Calculated properties

DFT-PBEsol gives Ir2NiCoAl4 (space group Cmmm) an E_form of -0.79 eV/atom.
PBE+D3(BJ) predicts that InBiNF (space group P3m1, #156) has an E_form of -0.70 eV/atom.
DFT-PBEsol predicts that ordered Rb0.5K0.5ZnF3 (space group Fm-3m, #225) has an E_form of -2.54 eV/atom.
DFT-PBEsol gives Au3Ag3Sn2 (space group Pmm2, #25) an E_form of 0.03 eV/atom.
DFT-r2SCAN predicts that CoCu (space group R-3m, #166) (remark: doubtful: it includes the strain energy of another functional's geometry) has an E_form of 0.11 eV/atom.
DFT-PBEsol predicts that ordered CdSe0.5Te0.5 (space group R-3m, #166) has an E_form of -0.35 eV/atom.
Experiment gives CaC2 (I4/mmm) a formation enthalpy of -58.99 kJ/mol (298 K). DFT (LDA) predicts that CaC2 (space group R-3m) (remark: doubtful: it includes the strain energy of another functional's geometry) has an E_form of 0.16 eV/atom.
PBE+U gives CsMnTlF6 (space group Imma, #74) an E_form of -2.66 eV/atom.
PBE+U predicts that RbCoP3O9 (space group P-6c2, #188) has an E_form of -2.51 eV/atom.
rSCAN gives HfMoSe3Te (space group P3m1) (remark: doubtful: it includes the strain energy of another functional's geometry) an E_form of -0.81 eV/atom.
PBE+U predicts that BaCrB3O7 (space group Cmme, #67) has an E_form of -2.89 eV/atom.
DFT-PBE predicts that BaSnGe2O7 (space group Imma, #74) (remark: doubtful: it includes the strain energy of another functional's geometry) has an E_form of -1.70 eV/atom.
DFT-r2SCAN predicts that Pt3Ni5Si8 (space group Cm, #8) (remark: doubtful: it includes the strain energy of another functional's geometry) has an E_form of -0.55 eV/atom.
SCAN gives elpasolite CLLC (remark: doubtful: it includes the strain energy of another functional's geometry) an E_form of -2.47 eV/atom.
As measured, AlSb (cubic, F-43m) has a formation enthalpy of -50.2 kJ/mol (298 K). optB88-vdW gives aluminum antimonide (space group P4/nmm, #129) an E_form of 0.18 eV/atom.
PBE+U gives SrLu2MnF10 (space group I4/mmm, #139) an E_form of -4.08 eV/atom.
PBE+D3(BJ) predicts that SnZrGe2S8 (space group Pmm2, #25) has an E_form of -0.56 eV/atom.
DFT-PBE predicts that ordered Cd0.25Zn0.75O (space group Cm, #8) has an E_form of -1.29 eV/atom.
PBE+U predicts that Sr2MnGe2O8 (space group P4bm) has an E_form of -2.42 eV/atom.
r2SCAN+rVV10 predicts that TaReS3Te (space group P3m1, #156) has an E_form of -0.70 eV/atom.
DFT-r2SCAN gives TiWCP (space group R3m, #160) an E_form of -0.58 eV/atom.
AM05 gives Li2Ge5 (space group P4/mbm, #127) an E_form of -0.10 eV/atom.
SevenNet-l3i5 (machine-learned potential) predicts that RuFeS4 (space group P2/m, #10) has an E_form of -0.48 eV/atom.
When MnS (Fm-3m) is measured, the formation enthalpy is -204.2 kJ/mol, or -1.058 eV/atom (298 K). DFT (LDA) predicts that manganese(II) sulfide (space group R-3m, #166) (remark: doubtful: it includes the strain energy of another functional's geometry) has an E_form of -0.32 eV/atom.